DFT results

When a surface O atom (bonded to Si, and to Mo of the adsorbate; 0.2 Å above the adsorbate-free surface's top heavy atom) beside the adsorbed product of the step O-H* + Mo(NtBu)2(NMe2)2 → O-Mo(NtBu)(NHtBu)(NMe2)2* on (101) face of alpha-cristobalite SiO$_{2}$ carrying 4.9 hydroxyls per square nanometre as single silanols (adsorption density 0.61 nm⁻²) is calculated with r2SCAN on r2SCAN+rVV10 geometries (remark: the product may have lower forms), the Bader atomic charge q(O) in the electronic ground state is -1.47 e and the final-state Bader charge of O, including the core-hole charge is -0.85 e.